Computed values

With HSE, we obtain for Mo2TiSiC2 in P63/mmc a minimum optical phonon frequency ω_min at the Γ point (imaginary modes negative) of 92.17 1/cm.